Simulation summary

Compound & Space group & System & Method & Remark & Calculated band gap E_g [eV] \\
\hline
Hf4TiZn5 & P4/mmm & (101) surface, 9.5 Å film & hybrid DFT (HSE06) & - & 0.00 \\
BaZrP2 & R-3m & (11-20) surface, 3.9 Å film & HSE12s & - & 1.67 \\
KRhSe2 (10-10) & P-3m1, #164 & 13.2 Å thick film & GW (G0W0@PBEsol) & - & 1.25 \\
Au3Cu2In (010) & Cmmm, #65 & 12.9 Å thick film & hybrid DFT (HSE06) & - & 0.00 \\
Zr2WVC4 & - & (11-20)-oriented film, thickness of about 8 Å, with substitution of the outermost Zr by Hf & HSE12s & - & 0.00 \\
ZrPd2Al5 (100) & I4/mmm, #139 & 10.2 Å thick film & optB88-vdW & - & 0.00 \\
GdPdSb (10-10) & P6_3mc, #186 & 7.9 Å thick film & hybrid DFT (HSE06) & doubtful & 0.22 \\
RuRh8 (100) & I4/mmm, #139 & 4.0 Å thick film & hybrid DFT (HSE06) & - & 0.00 \\